Calculated properties

* gallium nitride (GaN), (P_N + Ga_i) complex, net magnetization 0 μB (q = +3), 1 μB (q = +2), metastable geometry for q = +2: DD-r2SCAN + one-dimensional multiphonon theory with HSE06 coupling (remark: one charge is never the lowest (negative U); from an extrapolated curve; near or past the s-wave limit, so it only shows fast capture; depends on where the coupling is taken; such values missed their lab check badly, and real capture can be far faster) electron-capture cross section of the +3 charge state at 300 K, direct multiphonon process 7.3e-14 cm²
* 4H-silicon carbide, (Mg_Si + P_C) complex, on the quasi-cubic site of C and the quasi-cubic site of Si, net spin 3 μB at charge +2 and 2 μB at charge +1: HISS + one-dimensional multiphonon theory with HSE06 coupling (remark: the spin is unsure; such values missed their lab check badly, and real capture can be far faster) σ_p (direct multiphonon, 300 K, q = +1) 1.6e-17 cm²